Calculated properties

PbZn₇O₈ [#156], +1.5% (0001) biaxial strain | DFT-r2SCAN | lattice constant a: 6.719 angstrom | lattice parameter c: 5.309 angstrom | mass density: 6.344 g/cm3 | avg. NN distance r_NN: 2.004 angstrom | smallest first-neighbour distance of oxygen: 1.964 angstrom | longest O–X distance (X = first-shell neighbor): 2.029 angstrom